Computed values

r2SCAN+rVV10 run on amorphous SiO2 with 4.1 OH per nm², reaction O-H* + MoCl5 → O-MoCl4* + HCl at a full inhibitor layer of CF3COOH (bound by CF3COOH + OH* → C2O2F3* + H2O; 3.4 per nm²), 1.45 nm² cell (remark: one patch of a glass that a learned potential made; the slab has a lower form) finished: Bader charge of the reacting O atom at the transition state = -1.42 e, Bader charge of the reacting H atom at the transition state = 0.49 e, Bader charge of the reacting Mo atom at the transition state = 2.16 e, Bader charge of the reacting Cl atom at the transition state = -0.43 e
transition-state theory on r2SCAN+rVV10 run on hydroxylated monoclinic ZrO2(-111), with 4.5 bridging OH per nm², reaction C4H9O2* + H* → C4H10O2 at a full inhibitor layer of butanal (bound by butanal + H* → C4H9O*; 3.0 per nm²), 1.33 nm² cell (remark: this method missed its lab check on layers' densities and losses; the reference surface relaxed to a lower form) finished: Arrhenius activation energy of the forward reaction (250 °C) = 0.89 eV, log10 of the prefactor of the forward reaction in s⁻¹ (250 °C) = 12.4, log10 of the rate constant of the forward reaction in s⁻¹ (250 °C) = 3.8, log10 of the reverse rate constant in s⁻¹ (250 °C) = 11.2, Arrhenius activation energy of desorption of the gaseous product (250 °C) = 1.75 eV, log10 of the prefactor of desorption of the gaseous product in s⁻¹ (250 °C) = 18.7